With r²SCAN, we obtain for the (10-14) surface of TiWC2 (R-3m) an electron work function of 3.78 eV.